Calculated properties

Calculations on HfTi3 intermetallic [P63/mmc, #194] with DFT (r2SCAN) yield a Fermi-level DOS including spin-orbit effects of 0.88 per eV per atom and a cohesive energy with SOC of 4.96 eV per atom.
Calculations on Ta3NbW4 intermetallic [Pmmm, #47] with DFT (r2SCAN) yield a V/N of 16.8 Å³ per atom.
Calculations on AlI3Cl4 [Pmn21] with r²SCAN+rVV10 yield an Al-site V_zz of 2.92 ×10²¹ V/m², an Al quadrupolar asymmetry parameter η_Q of 0.27, a magnitude of C_Q(Al) of 10.4 MHz and a highest Al NQR frequency of 3.06 MHz.
Calculations on Ni2Zn2Ge [P-3m1] with DFT (r2SCAN) yield a V/N of 13.4 Å³ per atom.
With DFT (r2SCAN), we obtain for Mg3Ni8In intermetallic [R3m, #160] an avg. Bader vol. (Mg) of 5.6 Å^3, an avg. Bader vol. (Ni) of 15.2 Å^3 and an avg. Bader vol. (In) of 17.6 Å^3.
Calculations on orthorhombic Ni2Ge with DFT (r2SCAN) yield a mean Bader effective charge Q_B of Ni of -0.07 e and a mean Bader effective charge Q_B of Ge of 0.14 e.
With DFT (r2SCAN), we obtain for ZrNi2P2 (zirconium nickel phosphide) [P-3m1, #164] a Zr 4d electron count per atom (filled states) of 3.2, an occupied Zr 4d band centre relative to E_F of -3.09 eV, a Ni 3d electron count per atom (filled states) of 8.8, an occupied Ni 3d band centre relative to E_F of -2.58 eV, a P 3p electron count per atom (filled states) of 3.8 and an occupied P 3p band centre relative to E_F of -4.69 eV.
With r²SCAN+rVV10, we obtain for ZnIn5Te8 (zinc indium telluride) [C2, #5] a formation energy of -0.40 eV per atom.
With r²SCAN+rVV10, we obtain for BaPd2BiSb (barium palladium bismuth antimonide) [P21/m, #11] an energy width ΔE of the hyperbolic window of 0.00 eV and a mean imaginary part of the interband dielectric function from 800 to 2500 nm of 32.
With DFT (r2SCAN), we obtain for Pt2SbSe3 [P-3m1, #164] a Fermi-level DOS projected onto Pt 5d orbitals (per eV per Pt atom) of 0.17, a Fermi-level DOS projected onto Sb 5s orbitals (per eV per Sb atom) of 0.028, a Fermi-level DOS projected onto Sb 5p orbitals (per eV per Sb atom) of 0.72 and a Fermi-level DOS projected onto Se 4p orbitals (per eV per Se atom) of 0.20.
Calculations on ErAl3C3 (erbium aluminum carbide) [P63/mmc, #194] with DFT (r2SCAN) yield a formation energy of -0.47 eV per atom.
Calculations on Ba2AgGa3Al4 intermetallic [P-4m2, #115] with DFT (r2SCAN) yield a Ba-site V_zz of -3.89 ×10²¹ V/m², a Ba quadrupolar asymmetry parameter η_Q of 0.76, a magnitude of C_Q(Ba) of 22.2 MHz, a highest Ba NQR frequency of 12.1 MHz, an Ag-site V_zz of -5.09 ×10²¹ V/m² and an Ag quadrupolar asymmetry parameter η_Q of 0.00.